DFT results

Within DFT-LDA, monoclinic (P21/c) ZrO2 (stress-free) is found to have a shortest edge length of the pseudo-cubic unit cell of 5.085 Å, an intermediate pseudocubic lattice parameter of 5.182 Å and a longest cell edge in the pseudocubic setting of 5.241 Å.